First-principles data

Formula, Space group, Case, Method, Remark, Result
one Pb atom on free-standing graphene with a four-atom hole (one C and its three neighbours) whose 6 rim atoms each carry one H, -, -, rev-vdW-DF2 on r2SCAN+rVV10 geometries, the same calculation in r2SCAN+rVV10 missed its lab check, "binding energy (at its deepest site, against the free atom, positive if bound) 1.53 eV; energy relative to the free atom (at the transition state for passing through) 0.04 eV; energy relative to an adatom on the pristine sheet (at its deepest site) -1.06 eV; energy relative to an adatom on the pristine sheet (at the transition state for passing through) 0.51 eV"
one molybdenum atom on free-standing monolayer 1H-MoS2 with oxygen in place of one sulfur of the upper face, -, -, r2SCAN+rVV10, this method missed its lab check, "binding energy (at its deepest site, against the free atom, positive if bound) 2.52 eV; energy relative to the free atom (at the transition state for passing through) 0.91 eV; energy relative to bulk Mo (at its deepest site) 3.47 eV; energy relative to bulk Mo (at the transition state for passing through) 6.90 eV; energy relative to an adatom on the pristine sheet (at its deepest site) -1.34 eV; energy relative to an adatom on the pristine sheet (at the transition state for passing through) 2.09 eV"
single Ni atom on free-standing 1L 1H-MoS2 with one S vacancy in the upper face at ε = +2% (biaxial tension), -, -, HSE06+rVV10 on r2SCAN+rVV10 geometries, the same calculation in r2SCAN+rVV10 missed its lab check, "binding energy (at its deepest site, against the free atom, positive if bound) 3.71 eV; energy relative to the free atom (at the transition state for passing through) -0.39 eV; energy relative to an adatom on the pristine sheet (at its deepest site) -1.33 eV; energy relative to an adatom on the pristine sheet (at the transition state for passing through) 1.99 eV"
cubic Cu, "Fm-3m, No. 225", "interstitial C paired with Mg substituting for Cu, separated by 3.03 Å, 3 host atoms adjacent to both, 6 Cu around C, 108-site supercell", RPBE on rescaled r2SCAN geometries, not checked against measurements, binding energy (positive if they attract) 0.117 eV
one Au adatom on unsupported graphene with a double vacancy whose 4 dangling bonds are each capped by one H, -, -, HSE06+rVV10 on r2SCAN+rVV10 geometries, the same calculation in r2SCAN+rVV10 missed its lab check, "binding energy (at its deepest site, against the free atom, positive if bound) 0.70 eV; energy relative to the free atom (at the transition state for passing through) 1.52 eV; energy relative to an adatom on the pristine sheet (at its deepest site) -0.39 eV; energy relative to an adatom on the pristine sheet (at the transition state for passing through) 1.83 eV"
cubic Al, "Fm-3m, No. 225", "defect pair formed by two off-centre F-on-Al substitutionals, 108-site supercell, 2.56 Å apart, on lattice sites 2.82 Å apart, sharing no host neighbours, one F beside 2 Al, one F beside 3 Al", PBEsol on rescaled r2SCAN geometries, "the same calculation in r2SCAN missed its lab check on indium's pairs in Cu and Ag; takes r2SCAN's k-mesh correction, which is too large for this functional; may include binding to the vacancy beside F; the interaction reaches far, so further shells and periodic images may matter", binding energy (positive if they attract) 0.737 eV
single Zr atom on freestanding graphene with a four-atom vacancy (one C atom and its three neighbours missing), -, -, rev-vdW-DF2 on r2SCAN+rVV10 geometries, the same calculation in r2SCAN+rVV10 missed its lab check, "binding energy (at its deepest site, against the free atom, positive if bound) 6.78 eV; energy relative to the free atom (at the transition state for passing through) -6.52 eV; energy relative to an adatom on the pristine sheet (at its deepest site) -4.63 eV; energy relative to an adatom on the pristine sheet (at the transition state for passing through) -4.37 eV"
one W atom on a substrate-free 1H-TaS2 single layer with an isolated S vacancy in the upper atomic plane of S, -, -, rev-vdW-DF2, the same calculation in r2SCAN+rVV10 missed its lab check, "binding energy (at its deepest site, against the free atom, positive if bound) 6.12 eV; energy relative to the free atom (at the transition state for passing through) -4.20 eV; energy relative to bulk W (at its deepest site) 2.61 eV; energy relative to bulk W (at the transition state for passing through) 4.53 eV; energy relative to an adatom on the pristine sheet (at its deepest site) 0.14 eV; energy relative to an adatom on the pristine sheet (at the transition state for passing through) 2.06 eV"
one Ru atom on free-standing monolayer 1H-WSe2 with O in place of one Se of the upper face, -, -, r2SCAN+rVV10, this method missed its lab check; a lower state that displaces an atom of the sheet isn't counted, "binding energy (at its deepest site, against the free atom, positive if bound) 2.58 eV; energy relative to bulk Ru (at its deepest site) 4.09 eV; energy relative to an adatom on the pristine sheet (at its deepest site) -0.41 eV"
"one Hf atom on free-standing monolayer 1H-MoS2 with two S vacancies, one in each face and as close as they can be", -, -, r2SCAN+rVV10, this method missed its lab check, "binding energy (at its deepest site, against the free atom, positive if bound) 6.41 eV; energy relative to the free atom (at the transition state for passing through) -2.47 eV; energy relative to bulk Hf (at its deepest site) 0.28 eV; energy relative to bulk Hf (at the transition state for passing through) 4.21 eV; energy relative to an adatom on the pristine sheet (at its deepest site) -3.61 eV; energy relative to an adatom on the pristine sheet (at the transition state for passing through) 0.32 eV"
one Hf atom on free-standing monolayer h-BN with a six-atom hole (one ring), -, -, rev-vdW-DF2 on r2SCAN+rVV10 geometries, the same calculation in r2SCAN+rVV10 missed its lab check, "binding energy (at its deepest site, against the free atom, positive if bound) 8.16 eV; energy relative to an adatom on the pristine sheet (at its deepest site) -7.39 eV"
"Hf single atom on pristine 1H-phase WS2 monolayer, free-standing", -, -, HSE06+rVV10 on r2SCAN+rVV10 geometries, the same calculation in r2SCAN+rVV10 missed its lab check; a lower state that displaces an atom of the sheet isn't counted, "binding energy (at its deepest site, against the free atom, positive if bound) 1.99 eV"
cubic Mo, "Im-3m, No. 229", "interstitial N paired with Ti substituting for Mo, separated by 1.89 Å, 4 host atoms adjacent to both, 5 Mo around N, 108-site supercell", r2SCAN, "not checked against measurements; the interaction reaches far, so further shells and periodic images may matter", binding energy (positive if they attract) 0.610 eV
Ga on free-standing graphene with an O_4 divacancy (O substituting rim carbons), -, -, HSE06+rVV10 on r2SCAN+rVV10 geometries, the same calculation in r2SCAN+rVV10 missed its lab check, "binding energy (at its deepest site, against the free atom, positive if bound) 1.21 eV; energy relative to the free atom (at the transition state for passing through) 0.61 eV; energy relative to an adatom on the pristine sheet (at its deepest site) -0.21 eV; energy relative to an adatom on the pristine sheet (at the transition state for passing through) 1.61 eV"
free-standing h-BN monolayer with one N vacancy and one P atom on its surface, -, "the relaxed defect's two sides differ, and one is called the upper", RPBE-D3(0) on r2SCAN+rVV10 geometries, barely checked against measurements, "binding energy (at its deepest site, against the free atom, positive if bound) 6.82 eV; energy relative to an adatom on the pristine sheet (at its deepest site) -6.68 eV"
lone Al adatom on suspended monolayer graphene with a Stone-Wales defect, -, -, r2SCAN+rVV10, this method missed its lab check, "binding energy (at its deepest site, against the free atom, positive if bound) 1.71 eV; energy relative to the free atom (at the transition state for passing through) 2.41 eV; energy relative to bulk Al (at its deepest site) 2.03 eV; energy relative to bulk Al (at the transition state for passing through) 6.15 eV; energy relative to an adatom on the pristine sheet (at its deepest site) -0.64 eV; energy relative to an adatom on the pristine sheet (at the transition state for passing through) 3.49 eV"